First-principles data

1. monoclinic HfO2 in P21/c, lithium–vacancy defect pair (Li_i–Vac_Hf): HSE06 spin magnetic moment in the -1 charge state 0 μ_B